DFT results

DD-PBE0 predicts that interstitial H in amorphous In-Ga-Zn oxide (In:Ga:Zn = 1:2:1) (171-atom sample no. 6) (remark: a learned potential made the glass; the activation energy is too high, to judge by measurements) has a percolation barrier for migration, referenced to the deepest site, charge +1 of 1.00 eV.

DFT-r2SCAN predicts that Mn diffusion along the Σ7 (111) twist grain boundary in fcc Cu (remark: this method missed its lab check) has an E(substitutional Mn) − E(most stable Mn state there) of 0.00 eV and a relative energy of the substitutional Mn–vacancy pair on Cu sites, referenced to the most stable Mn state there of 0.16 eV.

r2SCAN+rVV10 predicts that a single silver adatom on platinum (111) subjected to 1.5% in-plane biaxial compression (remark: this method missed its lab check on metal adatoms; the program warned about an electronic state) has an adsorption energy relative to the free atom (negative = bound) of -3.001 eV.

ωB97X-D3(BJ) gives the transition state of the gas-phase abstraction Ga(CH3)3 + F → Ga(CH2)(CH3)2 + HF (doublet path) a magnitude of the imaginary vibrational frequency of 778 cm-1, an additional inter-reactant Ga–F bond distance of 2.10 Å, a Mayer bond order of the additional Ga–F bond between the two reactants of 0.38, a Hirshfeld fragment charge (first reactant) of 0.22 e and a sum of atomic spin populations over the first reactant of 0.95.

LAK on r2SCAN geometries predicts that the P63mc phase of GaN incorporating 2.7×10²¹ Sn atoms per cm³ in place of 6.25% of its N atoms (periodic array of neutral dopants, at the undoped r2SCAN lattice, no spin-orbit coupling) (remark: not checked against measurements) has a VBM energy of the doped crystal relative to the pristine VBM, after alignment at the host cores of -0.135 eV, a spectral weight retained by the valence band edge of 63 %, a Sn share of the VB edge of 0.4 %, a minority-minus-majority spin splitting of the valence band maximum (VBM) of 0.007 eV, a shift of the conduction band minimum on doping, referenced to the host atomic cores of -0.103 eV and a Bloch spectral weight of the CB edge of 74 %.

LAK on r2SCAN geometries predicts that an O atom (bonded to 3 In and 1 Ga; to 2 In and 1 Ga without the defect; 3.66 Å from the defect) at an O vacancy holding one H (charge -1; as H on metal; the missing O was bonded to 1 In and 2 Ga; nearest metals Ga at 2.0 Å, Ga at 2.2 Å, In at 2.3 Å, In at 2.8 Å and In at 3.5 Å) in amorphous In-Ga mixed oxide with a molar In-to-Ga ratio of 1:1 (remark: such values missed their lab check; a learned potential made the glass; metals trap two of the electrons, and in HSE06 such forms are almost never as stable as charge +1; includes a lasting rearrangement of the glass) has an electric quadrupole coupling constant C_Q of the O-17 nucleus of 1.38 MHz.

optB88-vdW//rev-vdW-DF2 gives the reaction MoCp2Cl2* → MoCp2Cl* + Cl* on Mo(110) precovered with 5.7 CH3 per nm² (1.75 nm² cell) (remark: the same calculation in rev-vdW-DF2 missed its lab check on clean surfaces' barriers; any barrier to entering the layer is left out) an apparent activation energy relative to the gas-phase reactant of -0.70 eV.

LC-ωPBE-D3(BJ)/SMD//B3LYP-D4 predicts that the In-P hydrolysis step in acidic wet etching of InP (modeled by the In(OH)2(H2O)-PH2 cluster) with aqueous H3O⁺ (no further explicit waters, etchant at 1 mol/L, hydrolysis) (remark: this method missed its lab check; in ωB97M-V/SMD it lies below a neighboring minimum, so is no barrier from that side; includes the metal's uptake of water; the metal may hold too few waters; with so few waters the separated reactants lie too high, so the etchant seems too reactive) has a relative free energy of TS2 at 25 °C (In-P cleavage, separated reactants taken as zero) of -31.8 kJ/mol.

ωB97X-D3(BJ) gives the product-side complex on the gas-phase ligand-exchange pathway from GaHF2 + AlH3 to GaH2F + AlH2F (singlet) an Al-F bond distance (bond that forms during the reaction) of 1.65 Å and a MBO of the Al–F bond that forms in the reaction of 1.09.

ωB97X-D3(BJ) gives the gas-phase abstraction Pt(CH3)2(cod) + F → Pt(CH2)(CH3)(cod) + HF (cod: 1,5-cyclooctadiene) a C–H bond distance (reacting bond, first reactant) of 1.10 Å, a first-reactant Mayer bond order for the C–H bond that undergoes reaction of 0.96, a Hirshfeld partial charge on the Pt atom of the first reactant of 0.36 e and a q_Hirshfeld(C) at the reaction site in the first reactant of -0.27 e.

LAK on r2SCAN geometries predicts that an O atom (bonded to 1 In, 1 Ga and 1 Zn; to 1 In, 1 Ga and 2 Zn without the defect; 3.26 Å from the defect) at an O vacancy (charge +2; the missing O was bonded to 1 In, 1 Ga and 2 Zn; nearest metals Zn at 1.5 Å, Ga at 2.3 Å, In at 2.4 Å, Ga at 3.2 Å and Zn at 3.3 Å) in a-InGaZnO4 (low density, 5.53 g/cc) (remark: such values missed their lab check; a learned potential made the glass) has an electric quadrupole coupling constant C_Q of the O-17 nucleus of 4.93 MHz.

HSE06 ΔSCF on r2SCAN+rVV10 geometries predicts that a C atom (in C2H5Ga; bonded to 3 H and C) of reacted GaEt3 (split into C2H5Ga (on N) and 2 × C2H5 (on Si)) on clean β-Si3N4(0001) slab (coverage 0.67 per nm²) (remark: its lab check passed, but had no case like this; the surface is metastable, as it has a lower form; other products may be lower) has a C 1s core ionization energy (relative to the vacuum level of the surface with no adsorbate, calibrated using one experimental peak) of 291.33 eV.

DFT-HSE06 gives the C(Al)-Si(Al) complex in α-Al2O3 (space group R-3c) (charge -1, spin 1/2, about C1 symmetry, nucleus: O with 1 C at 1.41 Å and 2 Al at 1.83 to 2.10 Å, 1.41 Å from the atom with the most spin) an atomic p spin population ρp (PAW sphere) of 0.047 electrons.

RPBE on rescaled r2SCAN geometries gives a free-standing wire, 0.82 nm across and running along [0001], of VSi2 (space group P6222) (27 atoms per repeat, as V9Si18) (remark: this method missed its lab check on elements' work functions) a WF of 4.22 eV.

PBEsol ΔSCF on r2SCAN+rVV10 geometries gives a surface Hf atom (bonded to 6 O, and to O of the adsorbate; 3.0 Å below the adsorbate-free surface's top heavy atom) beside intact adsorbed SiMe3(OH) on amorphous HfO2 with 6.7 OH per nm² (coverage 0.84 per nm²) (remark: its lab check passed, but had no case like this; one small patch, and a learned potential made the glass; its calibration, in a metal, may not carry over; less sure for a transition metal in a compound) a Hf 4f7/2 core ionization energy (relative to the vacuum level of the surface with no adsorbate, calibrated using one experimental peak) of 20.59 eV.

HSE06 on r2SCAN geometries predicts that an O atom (bonded to 1 In and 2 Ga; 3.41 Å from the defect) at interstitial H (charge -1; as a hydroxyl; nearest metals Ga at 2.4 Å, In at 2.5 Å, Ga at 2.7 Å, Zn at 2.7 Å and In at 2.7 Å) in amorphous oxide with a metal composition of In:Ga:Zn = 2:1:1 (remark: such values missed their lab check; a learned potential made the glass; metals trap two of the electrons, and in HSE06 such forms are almost never as stable as charge +1; includes a lasting rearrangement of the glass) has an electric quadrupole coupling constant C_Q of the O-17 nucleus of -4.14 MHz.

transition-state theory with Eckart tunneling on r2SCAN-D4//ωB97X-D3(BJ) gives the oxidative addition IrCl3(g) + HI(g) → IrHCl3I(g) (remark: the same calculation in ωB97M-V missed its lab check on rates; overstated, as the saddle lies below the reactants; may be far slower at low pressure; strong spin-orbit coupling is left out) a log10(k∞/cm³ molecule⁻¹ s⁻¹) at 100 °C of -9.6, a log10(k∞/cm³ molecule⁻¹ s⁻¹) at 200 °C of -9.6, a log10(k∞/cm³ molecule⁻¹ s⁻¹) at 300 °C of -9.6 and a log10(k∞/cm³ molecule⁻¹ s⁻¹) at 400 °C of -9.8.

RPBE on rescaled rev-vdW-DF2 geometries predicts that near-surface diffusion of B deeper into Co/Si-terminated CoSi(100) (1.3 B atoms/nm², from its most stable site up to 2.15 Å deep to that 2.15 to 4.3 Å deep) (remark: not checked against measurements; a host atom moved far off its site; metastable, as a structure with a displaced host atom lies lower; the saddle leads to a state with a displaced host atom; not the effective barrier, as the route passes a lower minimum that would trap the atom) has a transition-state energy relative to the initial state, excluding zero-point energy of 0.84 eV.

ωB97X-D3(BJ) gives an intermediate of the gas-phase ligand exchange Rh(hfac)(CO)2 + BH3 → RhH(CO)2 + BH2OC(CF3)(CHC(CF3)(O)) (singlet, with both the old and the new bonds; hfac: hexafluoroacetylacetonate) a B-O bond distance (bond that forms during the reaction) of 1.51 Å and a MBO of the B–O bond that forms in the reaction of 0.78.

DD-r2SCAN gives the Al(Si)-H(i) complex in alpha-quartz SiO2 (space group P3221) (in its lowest form at each charge) (remark: the supercell may bias an open shell's anisotropy; not checked against measurements) a dE_f/dε_∥ ((001) biaxial strain, tension positive, charge state +1, EF = E_VBM) of -44 meV/%, a strain derivative of the defect formation energy for uniaxial stress along [100] (tensile strain positive), charge state +1, EF at the VBM, minimum over defect orientations of -38 meV/% and a maximum strain derivative of the defect formation energy over orientations, uniaxial tension along [100], charge state +1, Fermi level at the VBM of 3 meV/%.

DFT-r2SCAN predicts that an ordered alloy formed by replacing 1 out of every 8 Ti atoms with W in TiN (space group Fm-3m) (neutral Ti7WN8 cell of symmetry Fm-3m, in tension along [100], other stresses relaxed) has a [010] lateral strain at a longitudinal tensile strain of 1% of -0.2 %, a [010] lateral strain at a longitudinal tensile strain of 2.5% of -0.4 %, a [010] lateral strain at a longitudinal tensile strain of 5% of -0.8 %, a [010] lateral strain at a longitudinal tensile strain of 7.5% of -1.1 %, a [010] lateral strain at a longitudinal tensile strain of 10% of -1.5 % and a [010] lateral strain at a longitudinal tensile strain of 12.5% of -1.8 %.

harmonic transition-state theory on rev-vdW-DF2 gives B–H bond cleavage in adsorbed BH on Ir(100), leaving B* and H* (remark: this method missed its lab check on barriers; the saddle is mainly another motion than the bond's breaking) a lg(k_fwd/s⁻¹) at 200 °C of 11.0, a lg(k_fwd/s⁻¹) at 300 °C of 11.4, a lg(k_fwd/s⁻¹) at 400 °C of 11.6 and a 300 °C reverse rate constant per site at unit coverages, log10(k/s⁻¹) of 7.4.

DFT-r2SCAN gives an Au-atom interstitial in amorphous SiCN:H film material with hydrogen concentration of 39 at.% (charge +1, mean over cells' lowest sites) (remark: this method missed its lab check; the glass is a bond-switching model) a dNN of Au of 1.82 Å.

r2SCAN-D4/SMD//B3LYP-D4 with no outer waters and a literature proton hydration energy predicts that [Hg(C2H5NO2)(OH)]⁺ + H2O ⇌ [Hg(C2H4NO2)(OH)(H2O)] + H⁺ (aq) (ligand, in any protonation state: glycinate) (remark: the same calculation in ωB97M-V/SMD missed its lab check; the method's mean absolute error on like measurements is 4.0 log units) has an acid ionization constant (pK_a) at 25 °C of 1.7.